Relaxed structures from a DFT study of an Al vacancy near the interface of Si3N4 on the polar faces of Al0.25Ga0.75N

They can include metastable forms and reference structures, such as a clean host or a free molecule. Learned potentials proposed many of the starting structures, and made any amorphous part.

A periodic cell (Al39Ga110H42N292Si100, net moment 1 μB), relaxed in HSE06:
583
Lattice="11.0371 11.4701 0 -11.9201 11.4701 0 -0.3003 -0.2072 23.7841" pbc="T T T"
H 7.48 10.25 0.049
H -4.186 10.313 0.016
N 0.031 6.673 0.512
N -1.731 12.685 0.471
N -0.403 18.118 0.537
N -2.315 4.409 0.669
N -2.751 15.892 0.676
N 0.755 3.665 0.805
N 2.122 8.907 0.846
N -0.922 9.699 0.827
N -7.194 11.07 0.757
N 4.311 11.076 0.767
N 9.563 12.562 0.804
N -4.945 13.456 0.798
N 6.54 13.456 0.84
N -8.148 14.14 0.827
N 3.381 14.189 0.833
N 0.304 15.003 0.834
N -5.842 16.489 0.77
N 5.642 16.499 0.77
N 1.684 20.378 0.842
N -3.175 7.379 0.916
N -6.234 8.041 0.915
N 5.235 8.032 0.921
N -3.61 18.851 0.932
N -1.324 21.198 0.898
N 3.102 5.802 0.975
N -4.014 10.424 1.003
N 1.193 11.892 0.956
N 2.658 17.279 0.963
N 7.476 10.382 1.05
Ga -3.188 13.975 1.239
Ga -1.332 7.864 1.322
Al -2.231 10.977 1.317
Ga 8.248 14.041 1.347
Ga 2.495 4.092 1.446
Ga -0.519 4.864 1.395
Ga -3.643 5.581 1.443
Ga 1.78 7.044 1.359
Al 0.835 10.193 1.422
Ga -5.377 11.749 1.421
Ga 6.106 11.733 1.42
Ga 2.922 12.362 1.435
Al -0.039 13.154 1.353
Ga -6.262 14.655 1.398
Ga 5.229 14.664 1.412
Ga -0.976 16.341 1.398
Ga -4.097 17.041 1.448
Ga 1.343 18.505 1.386
Ga -1.774 19.318 1.357
Al 4.75 6.261 1.467
Ga -4.485 8.631 1.547
Ga -7.562 9.323 1.5
Ga 3.894 9.328 1.497
Ga -8.54 12.35 1.483
Ga 2.132 15.564 1.461
Al 4.324 17.736 1.461
Al 0.418 21.577 1.522
Ga 6.959 8.607 1.572
Al 9.209 10.86 1.552
N -2.257 10.94 3.233
N -3.137 13.986 3.248
N -0.527 4.842 3.318
N -1.379 7.842 3.288
N 0.857 10.078 3.329
N -0.089 13.229 3.27
N 8.337 13.985 3.314
N -0.961 16.317 3.309
N -1.814 19.311 3.312
N 2.567 4.053 3.403
N -3.657 5.546 3.368
N 4.822 6.324 3.384
N 1.724 7.112 3.367
N -7.58 9.316 3.421
N 3.893 9.318 3.423
N 9.204 10.889 3.387
N -5.402 11.672 3.366
N 6.084 11.662 3.379
N -8.446 12.406 3.389
N 3.049 12.424 3.383
N -6.274 14.783 3.354
N 5.211 14.789 3.37
N 2.127 15.526 3.406
N -4.1 17.014 3.37
N 4.381 17.797 3.379
N 1.289 18.587 3.376
N 0.43 21.559 3.363
N 0.393 1.699 3.451
N -4.532 8.613 3.452
N 6.935 8.597 3.476
Ga 0.791 3.468 3.936
Al 3.026 5.82 3.91
Ga -0.935 9.643 3.927
Ga 1.241 11.915 3.915
Ga -1.827 12.713 3.939
Ga -4.932 13.483 3.927
Al 2.6 17.295 3.928
Ga -1.337 1.25 3.966
Ga -2.27 4.29 3.976
Ga -0.038 6.594 3.989
Ga -3.144 7.338 3.976
Al -6.257 8.072 4.02
Al 5.2 8.068 4.029
Al 2.131 8.847 3.994
Ga -4.026 10.433 3.97
Ga 7.417 10.415 4.036
Ga -7.132 11.133 4.046
Ga 4.338 11.139 4.039
Ga -10.252 11.946 4.016
Ga 6.548 13.473 3.953
Ga -8.042 14.239 3.988
Ga 3.456 14.222 3.995
Ga 0.357 14.988 3.968
Ga -2.724 15.753 3.953
Al -5.842 16.52 3.978
Al 5.648 16.521 3.981
Ga -0.476 18.069 4.007
Ga -3.597 18.805 3.995
Al 1.713 20.316 4.024
Ga -1.371 21.1 4.008
N 2.996 5.839 5.846
N 0.775 3.552 5.939
N -2.233 4.299 5.923
N -0.036 6.559 5.944
N -3.146 7.358 5.913
N -6.286 8.125 5.896
N 5.185 8.122 5.905
N -9.31 8.841 5.914
N 2.16 8.849 5.898
N -0.947 9.649 5.879
N -4.057 10.453 5.92
N 1.248 11.929 5.889
N -1.826 12.696 5.891
N 9.636 12.687 5.944
N -4.935 13.424 5.898
N 6.533 13.42 5.922
N -8.029 14.209 5.93
N 3.446 14.217 5.935
N 0.33 15.01 5.92
N -2.67 15.766 5.901
N -5.816 16.505 5.861
N 5.663 16.51 5.866
N 2.556 17.308 5.852
N -3.586 18.824 5.928
N -1.372 21.107 5.934
N 7.405 10.441 5.97
N -7.106 11.123 5.989
N 4.361 11.125 5.991
N -10.203 11.902 5.971
N -0.473 18.021 5.951
Ga 0.381 1.74 6.548
Ga -2.724 2.493 6.529
Ga 2.557 4.047 6.52
Al -0.493 4.798 6.528
Ga -3.606 5.556 6.505
Ga -6.705 6.315 6.52
Ga 4.763 6.311 6.516
Al 1.718 7.088 6.487
Ga -1.366 7.87 6.532
Ga -4.5 8.64 6.506
Ga 6.965 8.629 6.528
Al -7.579 9.359 6.535
Al 3.887 9.36 6.528
Ga 0.828 10.142 6.544
Ga -2.267 10.913 6.541
Al -5.369 11.679 6.535
Ga -3.161 13.964 6.512
Ga -6.258 14.722 6.532
Ga 5.221 14.725 6.54
Ga 2.124 15.516 6.526
Al -0.94 16.263 6.529
Ga -4.052 17.019 6.503
Al 1.281 18.553 6.503
Ga -10.637 10.132 6.599
Ga 9.204 10.915 6.569
Al 6.093 11.679 6.555
Ga -8.456 12.431 6.595
Ga 3.005 12.43 6.567
Ga -0.06 13.203 6.556
Ga -1.809 19.329 6.559
N -0.49 4.79 8.428
N -3.656 5.554 8.439
N 1.725 7.092 8.379
N -4.533 8.624 8.449
N -7.554 9.324 8.42
N 3.919 9.325 8.418
N -5.382 11.682 8.437
N -0.931 16.254 8.422
N -4.095 17.017 8.436
N 1.284 18.557 8.388
N 0.418 1.695 8.538
N -2.73 2.501 8.473
N 2.615 4.003 8.486
N -6.654 6.312 8.478
N 4.824 6.309 8.476
N -1.375 7.909 8.474
N 6.942 8.616 8.466
N 0.843 10.188 8.518
N -2.268 10.912 8.492
N 9.209 10.903 8.518
N 6.087 11.682 8.454
N -8.487 12.467 8.549
N 2.977 12.468 8.528
N -0.027 13.167 8.526
N -3.164 13.967 8.453
N -6.289 14.749 8.49
N 5.183 14.752 8.497
N 2.166 15.473 8.485
N -1.817 19.369 8.493
N -10.629 10.177 8.557
Ga -2.281 4.31 9.03
Ga -0.04 6.6 9.024
Ga -3.165 7.357 9.017
Al -6.253 8.084 9.032
Al 5.216 8.083 9.032
Ga -2.724 15.774 9.03
Ga -0.48 18.063 9.034
Ga -3.61 18.82 9.027
Ga -1.39 1.233 9.109
Ga 0.843 3.511 9.126
Al -5.373 5.029 9.055
Ga 3.018 5.81 9.088
Ga -9.318 8.845 9.122
Ga 2.149 8.852 9.108
Ga -4.05 10.404 9.085
Ga 7.421 10.403 9.094
Ga -7.164 11.128 9.076
Ga 4.303 11.129 9.072
Ga -1.834 12.701 9.108
Ga -4.94 13.465 9.091
Ga 6.533 13.467 9.099
Al -8.022 14.228 9.11
Al 3.453 14.223 9.107
Ga 0.4 14.979 9.133
Al -5.817 16.498 9.05
Ga 2.581 17.277 9.095
Ga -0.92 9.69 9.188
Al -10.202 11.923 9.176
Al 1.272 11.919 9.167
Ga -1.364 21.155 9.208
N -5.35 4.996 10.948
N -0.018 6.641 10.949
N -3.135 7.379 10.925
N -6.263 8.079 10.918
N 5.207 8.083 10.918
N -5.793 16.467 10.942
N -3.579 18.845 10.932
N -2.283 4.315 10.953
N 2.963 5.841 11.034
N -4.045 10.407 11.047
N -7.21 11.039 11.013
N 4.26 11.043 11.01
N -8.015 14.233 11.008
N 3.458 14.231 11.006
N -2.726 15.779 10.953
N 2.525 17.305 11.04
N -0.459 18.104 10.955
N -1.412 1.292 11.054
N 0.822 3.497 11.129
N -9.293 8.793 11.081
N 2.174 8.804 11.076
N 7.425 10.407 11.055
N -10.229 11.921 11.102
N 1.241 11.919 11.089
N -1.852 12.762 11.05
N -4.881 13.446 11.06
N 6.591 13.447 11.068
N 0.377 14.962 11.129
N -0.922 9.752 11.207
N -1.362 21.219 11.221
Ga -0.509 4.864 11.521
Ga -0.954 16.328 11.528
Al 0.351 1.709 11.643
Al -2.695 2.579 11.566
Ga -3.617 5.618 11.581
Ga -6.694 6.267 11.559
Ga 4.78 6.269 11.551
Ga -1.38 7.897 11.6
Ga -4.493 8.592 11.564
Ga 6.98 8.592 11.564
Al -7.547 9.257 11.606
Al 3.921 9.261 11.6
Ga -5.45 11.633 11.591
Ga 6.019 11.635 11.594
Al -0.09 13.175 11.647
Al -3.134 14.045 11.576
Ga -6.249 14.697 11.627
Ga 5.225 14.696 11.63
Ga -4.062 17.083 11.582
Ga -1.823 19.364 11.606
Al 1.668 7.07 11.674
Ga -8.439 12.435 11.709
Ga 3.029 12.432 11.708
Al 1.228 18.532 11.678
Ga 2.605 4.058 11.778
Ga -2.346 11.024 11.753
Ga 9.128 11.025 11.752
Ga 2.161 15.522 11.784
Ga -10.529 10.11 11.855
Ga 0.939 10.114 11.864
H 0.223 1.524 13.223
H -0.207 12.978 13.226
H -8.175 12.6 13.292
H 3.254 12.591 13.29
N -2.549 2.952 13.369
N 5.014 6.107 13.444
N 6.975 8.276 13.45
N -5.814 11.49 13.422
N 5.647 11.498 13.428
N -2.974 14.413 13.381
N -0.682 5.199 13.45
N -3.399 5.771 13.496
N -6.465 6.097 13.456
N 1.39 7.156 13.546
N -1.488 7.814 13.492
N -4.497 8.275 13.451
N -1.126 16.662 13.453
N -3.847 17.231 13.495
N 0.948 18.616 13.549
N -1.934 19.273 13.496
N -7.409 8.673 13.553
N 4.05 8.69 13.552
N 2.96 4.285 13.652
N -6.336 14.612 13.725
N 5.125 14.609 13.737
N 2.503 15.752 13.66
N -9.862 9.82 13.781
N 1.566 9.834 13.815
N -2.892 11.474 13.806
N 8.57 11.476 13.794
H -0.012 4.539 13.868
Si -2.327 4.565 13.922
H -7.21 9.606 13.944
H 4.258 9.622 13.941
H -5.366 14.866 13.938
H 6.096 14.866 13.946
Si -2.77 16.032 13.929
H -0.463 15.997 13.877
Si -3.081 7.412 14.006
Si -5.982 7.605 14.042
Si 5.482 7.616 14.034
Si -3.532 18.874 14.001
Si -0.216 6.841 14.11
Si -0.661 18.301 14.111
Si -7.359 16.126 14.204
Si 4.103 16.121 14.217
H 0.472 2.669 14.278
Si 2.377 8.35 14.313
H 9.318 10.984 14.336
H 0.006 14.122 14.313
Si 1.954 19.8 14.303
H -2.153 10.983 14.359
Si -6.303 12.824 14.443
Si -4.515 11.194 14.486
Si 6.952 11.198 14.484
Si 5.169 12.829 14.456
Si 8.398 13.199 14.544
Si -3.073 13.196 14.565
N 0.577 3.39 15.001
N 0.109 14.863 15.015
Si 2.193 3.915 15.12
Si -10.534 10.604 15.063
Si 0.896 10.61 15.11
N -4.652 12.861 15.146
N 6.825 12.865 15.147
Si 1.728 15.382 15.127
N -10.348 12.277 15.322
N 1.085 12.282 15.38
N -1.208 22.12 15.441
N -0.806 10.66 15.533
N -2.271 4.309 15.588
N -2.721 15.786 15.597
N -1.357 1.84 15.712
N 5.678 7.664 15.744
N -3.011 7.861 15.711
N -8.524 14.229 15.697
N 2.923 14.224 15.711
N -3.467 19.321 15.706
N -5.782 7.654 15.754
N -4.884 10.184 15.787
N 6.585 10.187 15.784
N -7.245 11.952 15.762
N 4.217 11.959 15.77
N -1.82 13.313 15.769
N -0.383 6.796 15.862
N -7.2 16.324 15.933
N 4.25 16.318 15.948
N -0.837 18.251 15.861
Si -0.062 0.813 16.033
Si -0.848 3.459 16.002
N -8.662 8.04 15.997
N 2.802 8.056 16.006
Si -1.308 14.934 16.03
Si -0.537 12.287 16.136
Si -8.872 12.665 16.119
Si 2.58 12.663 16.144
H -2.423 5.105 16.192
H -2.893 16.576 16.202
N 1.959 5.259 16.254
Si -4.439 8.595 16.288
Si 7.026 8.594 16.277
N 1.495 16.73 16.254
Si -1.669 7.588 16.745
Si -7.099 7.934 16.742
Si 4.369 7.946 16.742
N -10.18 10.025 16.707
N 1.281 10.033 16.748
Si -2.122 19.051 16.733
Si -6.202 10.875 16.771
Si 5.262 10.879 16.769
Si -7.356 14.833 16.825
Si 4.082 14.83 16.844
H -5.486 13.527 16.918
H 5.961 13.542 16.921
Si 3.459 5.41 17.045
Si 0.498 5.758 16.997
Si 0.04 17.225 17.005
Si 2.988 16.878 17.054
Si -0.801 21.671 17.069
Si -0.369 10.209 17.152
N -0.408 4.227 17.44
Si -8.966 9.166 17.423
Si 2.504 9.172 17.444
N -7.235 9.584 17.363
N 4.236 9.591 17.372
N -0.862 15.694 17.472
N -6.206 13.845 17.57
N 5.243 13.851 17.58
N -0.121 0.327 17.744
H -4.677 6.079 17.692
H -5.121 17.541 17.722
N -1.61 20.398 17.74
N -1.18 8.922 17.788
N -9.321 12.848 17.757
N 2.144 12.842 17.79
N -2.081 6.438 17.937
N 4.064 6.719 17.946
N -0.589 11.795 17.861
N -2.527 17.918 17.944
N 3.537 4.026 18.048
N -4.398 8.779 18.004
N 7.071 8.777 17.991
N -5.075 11.602 18.03
N 6.388 11.609 18.017
N 3.606 18.184 17.951
N 3.044 15.492 18.062
H -9.879 12.114 18.163
H 1.589 12.104 18.194
H 8.285 13.652 18.327
N 0.6 6.752 18.434
N 0.155 18.229 18.434
H -3.181 13.629 18.53
Si -3.555 6.014 18.644
Si -4.112 10.371 18.729
Si 7.362 10.376 18.696
Si -3.993 17.487 18.666
N -1.876 2.227 18.838
Si -9.209 14.222 18.764
Si 2.224 14.216 18.797
Si -1.444 3.915 18.855
Si -1.864 15.377 18.912
Si -6.014 12.769 19.006
Si 5.456 12.768 19.002
N -2.275 13.694 18.982
Si -1.118 0.717 19.089
N -3.145 4.446 19.186
Si -0.914 6.518 19.224
N -9.369 8.854 19.162
N 2.104 8.858 19.181
N -3.567 15.924 19.213
Si -1.358 18.004 19.224
N 8.985 10.702 19.253
Si -1.561 12.167 19.275
N -2.504 10.682 19.353
Si -1.808 20.798 19.434
Si -1.373 9.305 19.488
Si -4.978 8.134 19.565
Si 6.496 8.148 19.558
Si 4.269 6.297 19.669
Si 3.824 17.762 19.668
N 1.353 3.071 19.786
Si 1.598 7.276 19.781
N -6.927 11.406 19.806
N 4.533 11.427 19.804
N 0.851 14.518 19.827
Si 1.156 18.751 19.775
N -0.562 4.971 19.901
N -8.071 13.76 19.946
N -0.994 16.472 19.935
N 3.362 13.78 19.983
N -6.5 16.39 20.046
N 4.965 16.389 20.026
N 2.566 5.88 20.112
N -3.987 6.87 20.099
N -6.587 7.938 20.114
N 4.893 7.948 20.115
N 6.645 9.777 20.146
N 2.112 17.349 20.126
N -4.42 18.368 20.113
N -2.024 19.285 20.149
N -1.589 7.78 20.165
N -4.839 9.762 20.168
N -5.515 13.968 20.231
N 5.947 13.969 20.229
Si -4.395 4.082 20.286
N -9.765 11.803 20.316
Si -4.819 15.542 20.302
Si 1.118 4.673 20.448
N -0.03 9.898 20.44
Si -9.759 10.079 20.387
Si 1.714 10.073 20.422
N 1.69 11.802 20.361
N -0.468 21.392 20.393
Si 0.678 16.147 20.468
Si -6.693 9.744 20.641
Si 4.782 9.763 20.64
Si -8.138 12.205 20.635
Si -7.024 14.844 20.619
Si 4.441 14.85 20.618
N -0.463 1.011 20.734
Si 3.323 12.215 20.654
Si 1.158 1.641 20.819
Si 0.68 13.083 20.906
H -0.82 22.232 20.857
H -0.388 10.708 20.957
N -0.938 12.419 20.999
Si -2.787 7.376 21.321
H 0.141 8.212 21.344
Si -3.223 18.903 21.316
H -0.308 19.712 21.334
N 0.69 7.355 21.384
N 0.245 18.858 21.394
N -8.348 9.892 21.502
N 3.145 9.907 21.512
Si 7.257 10.151 21.734
Si -4.216 10.095 21.765
N 7.923 11.834 21.844
H 7.107 12.445 21.93
Si -1.645 1.329 21.97
N -4.16 4.346 22.026
N -3.552 11.753 22.019
N -4.584 15.811 22.042
N 0.754 4.803 22.141
N -1.944 6.028 22.204
N -3.282 8.747 22.174
N 8.225 8.822 22.168
N 5.54 10.188 22.235
N 0.323 16.318 22.184
N -2.384 17.538 22.214
N -1.43 3.046 22.304
N -5.953 10.149 22.251
H -4.361 12.303 22.322
N -7.868 12.405 22.319
N 3.618 12.423 22.332
N -7.432 15.101 22.276
N 4.051 15.125 22.271
N 1.638 2.253 22.37
H -6.049 6.149 22.406
H 5.435 6.138 22.407
Si -2.117 12.738 22.374
N 1.216 13.782 22.395
N -1.821 14.524 22.38
Si -0.166 6.223 22.49
Si -0.617 17.73 22.487
Si -2.547 4.407 22.673
Si -2.972 15.899 22.687
Si -7.434 10.826 22.784
Si 4.056 10.843 22.801
Si -6.179 16.219 22.799
Si 5.304 16.23 22.798
Si 0.358 3.331 22.934
Si -8.538 13.866 22.884
Si 2.969 13.892 22.897
Si -0.082 14.835 22.894
N -1.006 0.851 23.586
H 1.888 8.688 23.61
H -1.263 9.469 23.589
H 1.438 20.155 23.605
H -3.529 7.33 23.691
H -6.502 7.88 23.68
H 4.969 7.871 23.687
H -3.966 18.798 23.707
H -1.726 21.019 23.664
